Computed values

CH2NCCH(ads) → CHCNCH(ads) + H(ads) on CoAl(110) with mixed Al/Co termination
functional: harmonic transition-state theory on rev-vdW-DF2
remark: this method missed its lab check on barriers
log10 of the forward rate constant in s⁻¹ (200 °C): 10.9
log10 of the forward rate constant in s⁻¹ (300 °C): 11.4
log10 of the forward rate constant in s⁻¹ (400 °C): 11.7
log10 of the backward rate constant in s⁻¹ (300 °C, per site at unit coverages): 5.3
log10 of the reaction probability per collision from the gas (300 °C): 0.0